Computed values

OH-terminated amorphous SiO2 (4.1 OH/nm²), reaction O-H* + O-SiF3* → (O)2SiF2* + HF (later ligand exchange; following O-H* + SiF4 → O-SiF3* + HF; the grafted Si is bonded to one O of the surface), 1.45 nm² cell by ωB97M-V//r²SCAN+rVV10 with a CCSD(T) cluster correction (remark: r2SCAN+rVV10 missed its lab check on barriers; a higher saddle may lie on the way; one patch of a glass that a learned potential made) => activation energy 1.10 eV, ΔE‡_rev (adsorbed products) 0.72 eV
surface obtained by adding 10.2 Cl atoms per nm² to pristine Si(100) with tilted dimers in p(2×2) order, one impact of a neutral 35 eV Ar atom, incident along the normal, aimed at a point 0.1 Å from the middle of the widest gap between the top atoms, on a line that passes 0.29 Å from Cl 1.1 Å below the top and 0.60 Å from Si 3.0 Å below the top, slab at 0 K by r2SCAN meta-GGA (remark: not checked against measurements; one trajectory, not a mean) => E(relaxed slab) + E(departed species at rest) − E(initial slab) − E(free projectile) 5.83 eV
Be solute at the Σ5(310)[001] STGB in fcc Cu, substituting for Cu 3.3 Å from the boundary plane, one solute atom per 0.81 nm² by r2SCAN meta-GGA (remark: this method missed its lab check) => E_seg vs. substitutional solute in bulk Cu (E_seg < 0: segregation favored) 0.02 eV
inward diffusion of N at the Ru(10-11) surface, 1.5 N atoms/nm², from its most stable site on the surface to that up to 2.15 Å deep by r²SCAN+rVV10 on rescaled rev-vdW-DF2 geometries (remark: the same calculation in rev-vdW-DF2 missed its lab check) => ZPE-uncorrected overall barrier 2.36 eV
OH-terminated m-HfO2(001) (7.6 bridging OH nm⁻²), surface Hf atom (bonded to 6 O, and to Cl of the adsorbate; 1.1 Å below the adsorbate-free surface's top heavy atom) beside the adsorbed product of the step O-H* + AlMe2Cl → O-AlMeCl* + CH4, coverage 0.95 per nm² by PBEsol ΔSCF on r²SCAN+rVV10 geometries (remark: its lab check passed, but had no case like this; its calibration, in a metal, may not carry over; the product may have lower forms; less sure for a transition metal in a compound) => EB(Hf 4f7/2) (adsorbate-free surface E_vac = 0, calibrated to one experimental line) 21.04 eV
amorphous oxide of Ga and Zn in the atomic ratio 1:1, O atom (bonded to 2 Ga and 1 Zn; 3.49 Å from the defect) at interstitial H (charge -1; as a hydroxyl; nearest metals Zn at 2.2 Å, Zn at 2.3 Å, Ga at 2.4 Å, Ga at 2.5 Å and Zn at 2.6 Å) by HSE06 on r²SCAN geometries (remark: such values missed their lab check; a learned potential made the glass; metals trap two of the electrons; includes a lasting rearrangement of the glass; the sign means little, as η is near 1) => C_Q(¹⁷O) 5.05 MHz
diamond-cubic germanium, V_Ge–S_Ge center, at the measured lattice, charge -1, spin 1/2, about Cs symmetry, nucleus: Ge with 4 Ge at 2.45 to 2.49 Å, 4.33 Å from the atom with the most spin, mean of 2 alike by HSE06 hybrid DFT (remark: probably depends on the cell's size; sensitive to the k-mesh; the isotropic part lacks core polarization) => ⁷³Ge principal hyperfine coupling constant of smallest magnitude -6.96 MHz, principal HFCC A(⁷³Ge), intermediate in magnitude -7.28 MHz, largest-magnitude principal value of the ⁷³Ge hyperfine tensor -13.7 MHz
the reaction cyclo[CCCH2CHCHCHCHCH]* → cyclo[CCCH2CHCCHCHCH]* + H* on Rh(100) by harmonic transition-state theory on RPBE//rev-vdW-DF2 => log10 of the forward rate coefficient in s⁻¹ at 200 °C 7.9, log10 of the forward rate coefficient in s⁻¹ at 300 °C 8.8, log10 of the forward rate coefficient in s⁻¹ at 400 °C 9.4, 300 °C reverse rate constant per site at unit coverages, log10(k/s⁻¹) 8.4
substitutional Zr on the B site (Zr_B) in freestanding monolayer h-BN by r²SCAN+rVV10 + spin-orbit coupling (remark: the electrons may not be bound; such values missed their lab check) => (0/-1) charge transition level above the VBM 4.83 eV, defect level ε(0/-1) with respect to the vacuum level -1.21 eV
w-aluminium nitride, Mo_Al defect, net spin 2 μB at charge +1 and 1 μB at charge 0 by r2SCAN meta-GGA (remark: the spin is unsure) => configuration coordinate displacement ΔQ for the +1/0 transition 1.90 amu^½ Å, ΔR_max between charge states +1 and 0 0.17 angstrom
hydroxylated anatase TiO2(001) slab with 4.7 terminally bound OH per nm² of surface, surface O atom (bonded to Ti; accepting an H bond from N, accepting an H bond from O; 0.2 Å below the adsorbate-free surface's top heavy atom) beside the adsorbed product of the step (O)2Ti(NMe2)2* + H2O → (O)2Ti(NMe2)(OH)* + HNMe2 (earlier: Ti(NMe2)4 binds at O-H and loses NMe2 as HNMe2, then the grafted group loses NMe2 as HNMe2 to another O-H), coverage 0.78 per nm² by r²SCAN on r²SCAN+rVV10 geometries (remark: the real surface's full reconstruction is left out; one NMe2 had taken a further hydrogen beforehand, which the equation doesn't show; the product may have lower forms) => Q_Bader of O (ground state) -1.07 e, q_Bader(O) with the core hole (hole charge included) -0.67 e
amorphous InGaZnO4 with 6.9 OH per nm², band of the symmetric N-C stretch of CH2 bonded to C and N (mixed with the C-C stretch of CH3 bonded to C; rock of CH3 bonded to C; the higher in wavenumber of 2 such; one mode per cell) at the reacting site before the step O-H* + O-SiH2(NEt2)* → (O)2SiH2* + HNEt2 (earlier: SiH2(NEt2)2 binds at O-H and loses NEt2 as HNEt2), 1.2 nm² cell by rev-vdW-DF2 (remark: such values missed their lab check in r2SCAN+rVV10; one small patch, and a learned potential made the glass) => harmonic frequency 1011 1/cm